First-principles data

diamond cubic Si (Fd-3m), vacancy of Si next to interstitial O, net spin 1 μB at charge +1 and 0 μB at charge 0 by hybrid DFT (HSE06) (remark: a lower electronic state was found; such energies were too low in their lab check) => vertical emission energy for radiative capture of an electron by the defect in charge state +1 0.70 eV, vertical photoionization energy for hole emission from charge state +1 0.44 eV